Simulation summary

[PET-MAD-S 1.6 (machine-learned potential)] Ta6C3N (#146): lowest optical phonon at the zone centre (negative if imaginary) = 101.7 cm⁻¹
[HSE03] CuCl2, 2D slab, uniaxially strained in-plane by +2.4%, normal to a shortest lattice vector, remaining dimensions unchanged (remark: doubtful: this k-mesh is coarse for a metal): electron affinity = 5.59 eV